Simulation summary

## amorphous SiO2 with 4.1 OH per nm², N atom (in a molecule with no bond to the surface; bonded to 2 H and C; accepting an H bond from O, donating 2 H bonds to O) of intact adsorbed tBuNH2, coverage 0.69 per nm²
HSE06 ΔSCF on r2SCAN+rVV10 geometries results
remark: not checked against measurements; one small patch, and a learned potential made the glass; the surface is metastable, as it has a lower form; at best metastable, as a reacted form is lower
core-level N 1s binding-energy shift (relative to N bonded to 2 H and C in gaseous tBuNH2): 0.30 eV